Computed values

formula; space group; functional; remark; result
BiSn2Y6Se3; C2/m; r²SCAN+rVV10; -; cell volume per atom 27.2 A^3/atom
Sn4Ni2La3; C2/m; r2SCAN; -; "PDOS(EF) of lanthanum 5d orbitals per eV per atom of La 0.57; PDOS(EF) of lanthanum 4f orbitals per eV per atom of La 0.064; PDOS(EF) of nickel 3d orbitals per eV per atom of Ni 0.69; PDOS(EF) of tin 5s orbitals per eV per atom of Sn 0.017; PDOS(EF) of tin 5p orbitals per eV per atom of Sn 0.35"
Dy21Cs6S34Cl; C2/m; HSE06; 4f levels left out; computed Eg^dir 2.75 eV
La2Ir2Al; Cmce; r2SCAN; -; "Vzz at the La nucleus -9.71 ×10²¹ V/m²; La-site field-gradient asymmetry parameter 0.25; modulus of the lanthanum nuclear quadrupole coupling e²Qq/h 48.4 MHz; maximum lanthanum nuclear quadrupole resonance (NQR) frequency 10.3 MHz; Vzz at the Al nucleus 4.20 ×10²¹ V/m²; Al-site field-gradient asymmetry parameter 0.50"
NbTiO4; P-1; r²SCAN+U; -; "G-modulus 73.7 GPa; elastic modulus (E) 196 GPa; Poisson's coefficient ν 0.33; crystallographic density Dx 5.02 g/cc; bulk modulus 193 GPa; A^U 0.57"
PaLi2S3; C2/m; r2SCAN; -; maximum spin moment within an atomic sphere 0.91 μB
Sn4Ag3MgSr2; P-4m2; r2SCAN; -; "average partial charge on strontium by Bader partitioning 1.42 e; average partial charge on magnesium by Bader partitioning 1.50 e; average partial charge on silver by Bader partitioning -0.62 e; average partial charge on tin by Bader partitioning -0.62 e"
Lu2BaK7B15O30; R32; r2SCAN; -; "C11 77.7 GPa; C12 46.8 GPa; C13 47.3 GPa; C33 93.1 GPa; C44 35.8 GPa; C14 20.1 GPa"
Cs4Mg3F10; Cmce; r2SCAN; -; "G-modulus 18.5 GPa; elastic modulus (E) 48.1 GPa; Poisson's coefficient ν 0.30; crystallographic density Dx 4.34 g/cc; bulk modulus 39.5 GPa; A^U 0.09"
Zn2SrP2; P-3m1; r²SCAN shifted to the HSE06 gap; -; "refractive index extrapolated to infinite wavelength 2.99; high-frequency dielectric constant 8.95; real part of the complex refractive index at 589 nm 3.39; birefringence Δn at long wavelengths 0.020; birefringence (λ = 589 nm) 0.002; lowest photon energy with direct absorption coefficient α_dir ≥ 1 μm⁻¹ 2.48 eV"
CdCuRbF6; Imma; HSE06; -; computed Eg^dir 3.43 eV
NiRb4SbCl12; Cmmm; r²SCAN+U+rVV10; -; Ni atomic magnetic moment μ(Ni) 1.20 μB
corundum-type Ta2Mg4O9; -; r²SCAN shifted to the HSE06 gap; -; "refractive index extrapolated to infinite wavelength 1.89; high-frequency dielectric constant 3.59; real part of the complex refractive index at 589 nm 1.92; birefringence Δn at long wavelengths 0.057; birefringence (λ = 589 nm) 0.061; V-number 45"
NaLa(CO3)2; Pmc21; r2SCAN; -; average electron effective mass 8.50 m_e
Cr2La3C6; P63/m; r2SCAN; -; "La 5d orbital occupancy per atom 1.9; band center ε_5d − E_VBM of occupied La states -3.02 eV; La 4f orbital occupancy per atom 0.2; band center ε_4f − E_VBM of occupied La states -1.96 eV; Cr 3d orbital occupancy per atom 4.9; band center ε_3d − E_VBM of occupied Cr states -2.12 eV"
Zn20Ir2U; Fd-3m; r2SCAN; -; density of states at the Fermi level 0.26 per eV per atom